DFT results

r2SCAN+rVV10 predicts that S on Sb's site in Al2SbAs [P-4m2] (an ordered alloy) has a Bader charge of the S atom (defect charge +1) of -1.66 e.